Calculated properties

- ruthenium diselenide (RuSe2) (No. 58), ε_[010] = -1.6%, uniaxial: PBEsol E_strain 4.580 meV/atom, uniaxial normal stress (compression negative) -5.043 GPa
- LaPd3Se4 (Pm-3n), -1.5% biaxial strain in the (110) plane: PBE E_strain 3.525 meV/atom, direction-averaged in-plane stress σip (positive for tension) -1.542 GPa
- Li2ZrMoO6 (R3), +3% shear strain between [11-20] and [0001]: PET-OMat-S (machine-learned potential) E_strain 1.694 meV/atom, τ_shear 1.723 GPa
- Li2Sr6SbAsO12 (R-3), +0.8% biaxial strain in the (11-20) plane: PET-OMat-S (machine-learned potential) E_strain 0.990 meV/atom, direction-averaged in-plane stress σip (positive for tension) 1.373 GPa
- Ni6AuHg (P-6m2), +0.75% biaxial strain in the (11-20) plane: PET-OMat-S (machine-learned potential) E_strain 0.943 meV/atom, direction-averaged in-plane stress σip (positive for tension) 1.626 GPa
- HfZr2Nb2N5 (No. 160), (0001) biaxial strain, ε = +1.6%: r2SCAN (remark: doubtful) E_strain 7.220 meV/atom
- ordered Sc0.5In0.5N (No. 166), +1% (0001) biaxial strain, out-of-plane dimension fixed: PBE E_strain 3.175 meV/atom, direction-averaged in-plane stress σip (positive for tension) 4.338 GPa
- ordered Cd0.5Hg0.5S (No. 115), (001) biaxial strain, ε = -0.75%: Stillinger-Weber (force field) E_strain 0.906 meV/atom, direction-averaged in-plane stress σip (positive for tension) -0.772 GPa
- ordered SnS0.75Se1.25 (No. 8), (010) biaxial strain, ε = -3%: PET-OMAD-S+D3(BJ) (machine-learned potential) E_strain 11.06 meV/atom, direction-averaged in-plane stress σip (positive for tension) -2.724 GPa
- Mg7Ta (Fm-3m), +1% uniaxial strain along [001]: EAM (force field) E_strain 0.216 meV/atom, uniaxial normal stress (compression negative) 0.327 GPa
- MnCoC2O6 (No. 148), (0001) biaxial strain, ε = -0.75%: PET-OMat-S (machine-learned potential) E_strain 0.838 meV/atom, direction-averaged in-plane stress σip (positive for tension) -1.793 GPa
- W4S3Se5 (Pm), +2.4% shear strain between [010] and [001]: MACE-MPA-0+D3(BJ) (machine-learned potential) E_strain 0.598 meV/atom, τ_shear 0.371 GPa
- ordered In0.5Ga0.5Se0.25Te0.75 (No. 25), under +4.5% shear between [001] and [100]: MACE-MPA-0 (machine-learned potential) E_strain 4.781 meV/atom, τ_shear 1.036 GPa
- NaMo3Se3 (No. 176), (11-20) biaxial strain, ε = -1%: PBE E_strain 2.069 meV/atom, direction-averaged in-plane stress σip (positive for tension) -1.438 GPa
- K2PtC2 (No. 164), under +1.8% shear between [11-20] and [1-100]: PET-MAD-S 1.6 (machine-learned potential) E_strain 0.255 meV/atom, τ_shear 0.199 GPa
- LiC (No. 71), (001) biaxial strain, ε = -2.4%: PBE+D3 E_strain 5.665 meV/atom, direction-averaged in-plane stress σip (positive for tension) -3.298 GPa